{"compound": "N in place of one Ti atom in the top plane of the Si/Ti-terminated C54-TiSi2(131) surface", "system": "shortest axis a, longest axis c, nitrogen relaxes out of the lattice site", "method": "RPBE on rescaled rev-vdW-DF2 geometries", "remark": "the same calculation in rev-vdW-DF2 missed its lab check on pure metals; metastable, as the impurity lies lower away from the site", "substitution energy of N for Ti (N referenced to gas-phase NH3 minus 3/2 H2, Ti to solid Ti) [eV]": 2.13, "segregation energy relative to the equivalent site 4.6 Å below the surface (negative if this site is favored) [eV]": -2.46}
{"compound": "I-substituted RuAl(100) (Al-terminated, one Al → I, site depth 5.8 Å)", "method": "BEEF-vdW on rescaled rev-vdW-DF2 geometries", "remark": "the same calculation in rev-vdW-DF2 missed its lab check on pure metals", "substitutional formation energy E_f (μ_I from gaseous HI minus 1/2 H2, μ_Al from bulk solid Al) [eV]": 3.35}
{"compound": "Rh(111) with one Rh atom 4.3 Å below the surface replaced by Ge", "method": "RPBE on rescaled rev-vdW-DF2 geometries", "remark": "the same calculation in rev-vdW-DF2 missed its lab check on pure metals", "Ge_Rh defect formation energy with chemical potentials from solid Ge and solid Rh [eV]": -0.57}
{"compound": "one Zn atom filling a single Al vacancy 4.3 Å beneath the Al/Rh-terminated (110) facet of RhAl", "method": "BEEF-vdW on rescaled rev-vdW-DF2 geometries", "remark": "the same calculation in rev-vdW-DF2 missed its lab check on pure metals", "Zn_Al defect formation energy with chemical potentials from solid Zn and solid Al [eV]": 1.06}
{"compound": "Ru substituting for Ta in amorphous Ru50Ta50", "system": "mean across local environments, one per site", "method": "DFT (r2SCAN)", "remark": "not checked against measurements; a learned potential made the glass; only 2 sites gave a value", "substitution energy relative to bulk Ru and bulk Ta [eV]": 0.26}
{"compound": "O in place of one Al atom in the top plane of the Al-terminated NiAl(100) surface", "system": "O relaxes off the site", "method": "rev-vdW-DF2", "remark": "this method missed its lab check on pure metals; the clean slab may be magnetic; metastable, as the impurity lies over 1 eV lower away from the site", "substitutional formation energy E_f (μ_O from gaseous H2O minus H2, μ_Al from bulk solid Al) [eV]": 1.02}
{"compound": "Cu(100) with one Cu atom 5.4 Å below the surface replaced by O", "system": "O displaced from the lattice site after relaxation", "method": "r²SCAN+rVV10 on rescaled rev-vdW-DF2 geometries", "remark": "the same calculation in rev-vdW-DF2 missed its lab check on pure metals", "substitutional formation energy E_f (μ_O from gaseous H2O minus H2, μ_Cu from bulk solid Cu) [eV]": 2.67}
{"compound": "Cl in place of one Ti atom 4.2 Å below the Al-terminated γ-TiAl(110) surface", "system": "indices of the four-atom cell", "method": "rev-vdW-DF2", "remark": "this method missed its lab check on pure metals", "substitutional formation energy E_f (μ_Cl from gaseous HCl minus 1/2 H2, μ_Ti from bulk solid Ti) [eV]": 1.98}
{"compound": "Ru in place of one Si atom 4.2 Å below the Si-terminated MnP-type RhSi(011) surface", "system": "axes b < a < c", "method": "rev-vdW-DF2", "remark": "this method missed its lab check on pure metals", "Ru_Si defect formation energy with chemical potentials from solid Ru and solid Si [eV]": 3.96}
{"compound": "C-substituted ZrSi2(021) (Si-terminated, one Si → C, site depth 0.4 Å)", "system": "axes c < a < b, C relaxes off the site", "method": "r²SCAN+rVV10 on rescaled rev-vdW-DF2 geometries", "remark": "the same calculation in rev-vdW-DF2 missed its lab check on pure metals; metastable, as the impurity lies lower away from the site", "substitution energy of C for Si (C referenced to gas-phase CH4 minus 2 H2, Si to solid Si) [eV]": 3.44, "segregation energy relative to the equivalent site 5.3 Å below the surface (negative if this site is favored) [eV]": -1.09}
{"compound": "Mn_W in the outermost atomic layer of W(110)", "method": "rev-vdW-DF2", "remark": "this method missed its lab check on pure metals", "substitutional incorporation energy of an isolated Mn atom, with the displaced W placed in solid W [eV]": -3.85, "segregation energy relative to the equivalent site 4.4 Å below the surface (negative if this site is favored) [eV]": -0.55}
{"compound": "I substituting for one Ti atom at a depth of 3.8 Å in Si/Ti-terminated Ti5Si3(0001)", "method": "RPBE on rescaled rev-vdW-DF2 geometries", "remark": "the same calculation in rev-vdW-DF2 missed its lab check on pure metals", "substitutional formation energy E_f (μ_I from gaseous HI minus 1/2 H2, μ_Ti from bulk solid Ti) [eV]": 5.93}
{"compound": "one Cl atom filling a single Al vacancy 4.4 Å beneath the Al/Ir-terminated (110) facet of IrAl", "method": "r²SCAN+rVV10 on rescaled rev-vdW-DF2 geometries", "remark": "the same calculation in rev-vdW-DF2 missed its lab check on pure metals", "substitutional formation energy E_f (μ_Cl from gaseous HCl minus 1/2 H2, μ_Al from bulk solid Al) [eV]": 7.90}
{"compound": "Mo3Si(110) slab with one Ge atom substituted at the Mo site 1.5 Å below its Si-terminated surface", "system": "Ge displaced from the lattice site after relaxation", "method": "RPBE on rescaled rev-vdW-DF2 geometries", "remark": "the same calculation in rev-vdW-DF2 missed its lab check on pure metals", "Ge_Mo defect formation energy with chemical potentials from solid Ge and solid Mo [eV]": 0.73, "segregation energy relative to the equivalent site 4.1 Å below the surface (negative if this site is favored) [eV]": -0.96}
{"compound": "Ni-substituted IrSi(011) (Si-terminated, one Si → Ni, site depth 4.5 Å)", "system": "b < a < c setting", "method": "r²SCAN+rVV10 on rescaled rev-vdW-DF2 geometries", "remark": "the same calculation in rev-vdW-DF2 missed its lab check on pure metals", "substitutional defect formation energy E_f (μ_Ni from ferromagnetic bulk Ni, μ_Si from bulk Si) [eV]": 2.93}
{"compound": "one W atom filling a single Cu vacancy 3.5 Å beneath the Al-terminated (001) facet of CuAl2 (θ)", "method": "rev-vdW-DF2", "remark": "this method missed its lab check on pure metals", "W_Cu defect formation energy with chemical potentials from solid W and solid Cu [eV]": 1.96}
{"compound": "one Ru atom filling a single Ni vacancy 0.1 Å beneath the Ni/Si-terminated (010) facet of NiSi", "system": "b < a < c setting", "method": "RPBE on rescaled rev-vdW-DF2 geometries", "remark": "the same calculation in rev-vdW-DF2 missed its lab check on pure metals", "reaction energy for substituting Ru for Ni, consuming solid Ru and forming ferromagnetic solid Ni [eV]": 0.27, "segregation energy relative to the equivalent site 5.0 Å below the surface (negative if this site is favored) [eV]": 0.26}
{"compound": "δ-Ni2Si(100) slab in which one Si atom 0.6 Å below the Ni-terminated surface is replaced by Ti", "system": "b < a < c setting", "method": "RPBE on rescaled rev-vdW-DF2 geometries", "remark": "the same calculation in rev-vdW-DF2 missed its lab check on pure metals; the clean slab may be magnetic", "Ti_Si defect formation energy with chemical potentials from solid Ti and solid Si [eV]": 0.92}
{"compound": "O-substituted NiSi2(111) (Si-terminated, one Si → O, site depth 3.0 Å)", "system": "O displaced from the lattice site after relaxation", "method": "r²SCAN+rVV10 on rescaled rev-vdW-DF2 geometries", "remark": "the same calculation in rev-vdW-DF2 missed its lab check on pure metals", "substitutional formation energy E_f (μ_O from gaseous H2O minus H2, μ_Si from bulk solid Si) [eV]": 1.72, "segregation energy relative to the equivalent site 4.6 Å below the surface (negative if this site is favored) [eV]": -0.01}
{"compound": "Al3Ti(110) slab with one Pt atom substituted at the Ti site 1.3 Å below its Al-terminated surface", "method": "r²SCAN+rVV10 on rescaled rev-vdW-DF2 geometries", "remark": "the same calculation in rev-vdW-DF2 missed its lab check on pure metals", "Pt_Ti defect formation energy with chemical potentials from solid Pt and solid Ti [eV]": -0.15, "segregation energy relative to the equivalent site 4.0 Å below the surface (negative if this site is favored) [eV]": 0.14}
{"compound": "O in place of one Si atom 5.0 Å below the Si/Ti-terminated TiSi(210) surface", "system": "axes b < c < a", "method": "BEEF-vdW on rescaled rev-vdW-DF2 geometries", "remark": "the same calculation in rev-vdW-DF2 missed its lab check on pure metals", "substitutional formation energy E_f (μ_O from gaseous H2O minus H2, μ_Si from bulk solid Si) [eV]": 0.76}
{"compound": "Ir(100) with one Ir atom 3.8 Å below the surface replaced by Cl", "method": "rev-vdW-DF2", "remark": "this method missed its lab check on pure metals; the real surface reconstructs, unlike this one", "substitutional formation energy E_f (μ_Cl from gaseous HCl minus 1/2 H2, μ_Ir from bulk solid Ir) [eV]": 4.86}
{"compound": "one oxygen atom incorporated substitutionally on the silicon sublattice of tetragonal MoSi2 at 2.3 Å below the Mo/Si-terminated (110) surface", "method": "rev-vdW-DF2", "remark": "this method missed its lab check on pure metals", "substitutional formation energy E_f (μ_O from gaseous H2O minus H2, μ_Si from bulk solid Si) [eV]": 3.26, "segregation energy relative to the equivalent site 4.5 Å below the surface (negative if this site is favored) [eV]": -0.27}
{"compound": "antisite Si (Nb site, 3.3 Å deep) in Si-terminated NbSi2(10-12)", "method": "RPBE on rescaled rev-vdW-DF2 geometries", "remark": "the same calculation in rev-vdW-DF2 missed its lab check on pure metals", "Si_Nb defect formation energy with chemical potentials from solid Si and solid Nb [eV]": 3.48, "segregation energy relative to the equivalent site 4.1 Å below the surface (negative if this site is favored) [eV]": -0.48}
{"compound": "P_Pd in the outermost atomic layer of Pd(111)", "method": "r²SCAN+rVV10 on rescaled rev-vdW-DF2 geometries", "remark": "the same calculation in rev-vdW-DF2 missed its lab check on pure metals", "substitution energy of P for Pd (P referenced to gas-phase PH3 minus 3/2 H2, Pd to solid Pd) [eV]": -1.98, "segregation energy relative to the equivalent site 4.5 Å below the surface (negative if this site is favored) [eV]": -0.78}
{"compound": "C in place of one N atom 2.4 Å below the N-terminated ε-TaN(10-11) surface", "method": "rev-vdW-DF2", "remark": "this method missed its lab check on pure metals", "substitution energy (C taken from gaseous CH4 minus 2 H2, N returned to gaseous NH3 minus 3/2 H2) [eV]": 1.76}
{"compound": "one Sn atom filling a single Co vacancy 0.1 Å beneath the Co/Si-terminated (100) facet of CoSi", "system": "Sn displaced from the lattice site after relaxation", "method": "r²SCAN+rVV10 on rescaled rev-vdW-DF2 geometries", "remark": "the same calculation in rev-vdW-DF2 missed its lab check on pure metals; the slab may have a lower magnetic state; the clean slab may be magnetic; metastable, as the impurity lies lower away from the site", "substitution energy (Sn taken from solid α-Sn, Co returned to ferromagnetic solid Co) [eV]": 0.22}
{"compound": "Ru(10-10) with one Ru atom 0.7 Å below the surface replaced by Ag", "method": "r²SCAN+rVV10 on rescaled rev-vdW-DF2 geometries", "remark": "the same calculation in rev-vdW-DF2 missed its lab check on pure metals", "Ag_Ru defect formation energy with chemical potentials from solid Ag and solid Ru [eV]": 0.84, "segregation energy relative to the equivalent site 4.6 Å below the surface (negative if this site is favored) [eV]": -0.96}
{"compound": "S substituting for one Si atom at a depth of 2.5 Å in Si-terminated tetragonal WSi2(112)", "method": "BEEF-vdW on rescaled rev-vdW-DF2 geometries", "remark": "the same calculation in rev-vdW-DF2 missed its lab check on pure metals", "substitutional formation energy E_f (μ_S from gaseous H2S minus H2, μ_Si from bulk solid Si) [eV]": 1.19, "segregation energy relative to the equivalent site 4.4 Å below the surface (negative if this site is favored) [eV]": -0.08}
{"compound": "N-substituted Al3Ta(110) (Al-terminated, one Al → N, site depth 1.1 Å)", "system": "N displaced from the lattice site after relaxation", "method": "BEEF-vdW on rescaled rev-vdW-DF2 geometries", "remark": "the same calculation in rev-vdW-DF2 missed its lab check on pure metals; metastable, as a structure with a displaced host atom lies lower", "substitution energy of N for Al (N referenced to gas-phase NH3 minus 3/2 H2, Al to solid Al) [eV]": 2.52, "segregation energy relative to the equivalent site 4.0 Å below the surface (negative if this site is favored) [eV]": 0.45}
{"compound": "Al on Ta's site in amorphous Ru50Ta50", "system": "mean over sites", "method": "DFT (r2SCAN)", "remark": "not checked against measurements; a learned potential made the glass; only 2 sites gave a value", "substitution energy relative to bulk Al and bulk Ta [eV]": -0.26}
{"compound": "Mo on Pd's site in amorphous Pd80Si20", "system": "mean over sites", "method": "RPBE on r²SCAN geometries", "remark": "not checked against measurements; a learned potential made the glass", "substitution energy relative to bulk Mo and bulk Pd [eV]": 1.30}